* Zn2STe in R3m, S_Te^{×} defect, 28 atoms per supercell: PBE0@PBE calculated widest gap near the Fermi level 2.092 eV, calculated gap between filled and empty levels 2.092 eV [measured: undoped ZnS0.5Te0.5 (alloy): band gap 2.36 eV]
* Cd5ZnS5Se in Cm, V_Cd^{×} defect (site 2 of 5), 36 atoms per supercell: PBEsol+D3(BJ) calculated widest gap near the Fermi level 1.293 eV, calculated gap between filled and empty levels 0.000 eV
* In5Ga3Te4Se4 in Pm, S_Te defect (site 4 of 4), 1 out of 8: r²SCAN+D3(BJ) lattice constant a 7.001 Å, lattice constant b 4.038 Å, lattice constant c 17.41 Å, mean distance from the doped site to its 3 nearest neighbours 2.435 Å, change in volume per atom -1.945 %
* NiAs-type IrSn, Sb_Ir defect, x_Sb = 5.56%: LDA density of states within about 0.4 eV of the Fermi level 0.457 states/eV per atom
* CaZnSi in P6_3/mmc, Zn_Ca^{×} defect, 24 atoms per supercell: r²SCAN-L (remark: doubtful: the average over energy may be far from the value at the Fermi level itself, and can even change the other way) density of states within about 0.4 eV of the Fermi level 0.201 states/eV per atom
* TaRu3B in Pm-3m, Ta_i^{×} defect, 40-atom simulation cell, with respect to the elemental phases: r²SCAN+SOC (remark: doubtful: it includes the strain energy of another functional's geometry) defect formation energy 4.8 eV
* MgCd5Te6 in P2, Bi_Cd defect (site 3 of 3), 1 out of 10: mBEEF (remark: doubtful) net spin moment of the cell 0.248 μB, largest spin moment on one atom 0.064 μB
* Ca2Ni4ZnP3 in C222, Se substituting for P (5-fold site), 1 in 9: r2SCAN density of states within about 0.4 eV of the Fermi level 0.484 states/eV per atom
* Ta3Nb2Au in P4/mmm, (101)-oriented surface, thickness t = 12.6 Å: r2SCAN work function 3.6 eV
* IrCu3 in P6_3/mmc: optB88-vdW (remark: doubtful: it includes the strain energy of another functional's geometry) energy of formation 0.2 eV per atom
* SrRuPF in P4/nmm: PET-MAD-S 1.6 (machine-learned potential) energy of formation -2.3 eV per atom
* NbRh2Cu in P4/mmm, Nb_Cu^{×} defect, 32 atoms per supercell: GAM density of states within about 0.4 eV of the Fermi level 0.497 states/eV per atom
* Ga2SeS in R3m, Se_Ga^{×} defect (next to 1 Ga and 3 Se), 28-atom simulation cell, with respect to the elemental phases: r²SCAN+D3(BJ) defect formation energy 3.3 eV
* ScGeO in P4/nmm: OFR2 density of states within about 0.4 eV of the Fermi level 0.193 states/eV per atom
* Ba2IrPdIn4 in Amm2, (010)-oriented surface, thickness t = 11.3 Å: PBEsol surface energy 0.9 J/m²
* Mg4CuO5 in I4/mmm, (110) surface, 8.4 Å film: r2SCAN net moment 0.1 μB per atom